Simulation summary

Calculations on a (10$\bar{1}$2) grain boundary in Ru with interstitial C at site 3 and substitutional C at the tight site with r²SCAN (on a learned potential's structure) yield a specific resistance of 0.5296 fΩ m². With PET-MAD (a learned potential), we obtain for a Σ5(210) grain boundary in Ir with B in hole 1 and C in hole 2, in a 2-fold cell a segregation energy per defect of -0.951 eV, a boundary energy of 0.462 J/m² and an excess volume of 0.594 Å. With a tunnelling model on HSE06 with spin–orbit coupling, we obtain for the antimony dopant replacing silicon at film site 11, next to 6 Ti and 2 Si atoms, in sample 2 of an amorphous Ti$_{0.62}$Si$_{0.38}$ contact to silicon a log10 of the contact resistivity in Ω cm² of -9.02. With PET-MAD (a learned potential), we obtain for O/Pb/Tl/Pb(111) a O adsorption energy at 1/4 ML of -2.37 eV, a O adsorption energy from 1/4 to 1/2 ML of -2.61 eV, a O adsorption energy from 1/2 to 1 ML of -3.03 eV and a upright O vibration at 1/4 ML of 258 cm⁻¹.